We ran HSE06 hybrid DFT on C9H11NO6S in P-1 and found that its calculated band gap is 3.1 eV. We ran HSE06 hybrid DFT on CsH5I2O6F4 in P21/c and found that its calculated smallest valence-to-conduction band separation at the same k-point is 5.44 eV, its calculated band gap with SOC is 5.32 eV and its calculated minimum vertical band gap in the presence of SOC is 5.32 eV. We ran r2SCAN meta-GGA on SrMg2Ga6 in Immm and found that its real permittivity ε′ at 633 nm is 6.4 and its optical dielectric constant (imaginary part, 633 nm) is 40. When CoIr in R-3m is calculated with r2SCAN meta-GGA, the ε2^inter(0.5 eV) is 116, the ε2^inter(0.75 eV) is 95, the ε2^inter(1 eV) is 69, the ε2^inter(1.25 eV) is 52, the ε2^inter(1.5 eV) is 45 and the ε2^inter(2 eV) is 31. When Mg4SnSb in P4/mmm is calculated with r2SCAN meta-GGA, the EFG Vzz (Mg) is -0.46 ×10²¹ V/m², the asymmetry parameter of the electric field gradient at Mg is 0.88, the Mg quadrupolar coupling constant CQ (absolute value) is 2.21 MHz, the Mg NQR frequency ν_NQR (highest line) is 0.597 MHz, the EFG Vzz (Sn) is 1.09 ×10²¹ V/m² and the asymmetry parameter of the electric field gradient at Sn is 0.00. When SrPdSn2Si in I4mm is calculated with r2SCAN meta-GGA, the modulus of rigidity (G) is 30.4 GPa, the Young's modulus E is 80.0 GPa, the Poisson's ratio is 0.32, the density ρ is 6.50 g/cc, the B is 72.0 GPa and the universal anisotropic index is 0.19. When MoMnCo in Imma is calculated with r2SCAN meta-GGA, the real permittivity ε′ at 633 nm is 4.1 and the optical dielectric constant (imaginary part, 633 nm) is 33. When AgPtScO4 in Imma is calculated with HSE06 hybrid DFT, the calculated smallest valence-to-conduction band separation at the same k-point is 2.49 eV, the calculated band gap with SOC is 2.44 eV and the calculated minimum vertical band gap in the presence of SOC is 2.53 eV. We ran r2SCAN meta-GGA on KCa12Si4O18(SO4)2F in R-3m and found that its O 2p orbital occupancy per atom is 5.2, its band center ε_2p − E_VBM of occupied O states is -2.54 eV, its F 2p orbital occupancy per atom is 5.8 and its band center ε_2p − E_VBM of occupied F states is -4.76 eV. When AlW4S8 in F-43m is calculated with r2SCAN meta-GGA, the Al 3p orbital occupancy per atom is 1.6, the W 5d orbital occupancy per atom is 4.9, the barycentre of the filled part of the W 5d band referenced to the Fermi energy is -3.26 eV, the S 3p orbital occupancy per atom is 4.5 and the barycentre of the filled part of the S 3p band referenced to the Fermi energy is -4.34 eV. We ran r2SCAN meta-GGA on K2PtTe3O12 in R-3m and found that its splitting of the top two valence bands is 0.00 eV. When TiTa2Ru3 in P4/mmm is calculated with r2SCAN meta-GGA, the average Bader volume of Ti is 9.1 Å3, the average Bader volume of Ta is 13.5 Å3 and the average Bader volume of Ru is 18.5 Å3.